[rev-vdW-DF2] reaction HI* → H* + I* on Rh(111) precovered with 1.9 (MeCp) per nm², periodic surface cell of 1.57 square nanometres (remark: not checked against measurements; a bond is so stretched that an adsorbate may be little more than its pieces; includes a transfer of charge that depends on the cell, and is probably overstated): ΔE_r (each adsorbed species calculated separately) = -1.97 eV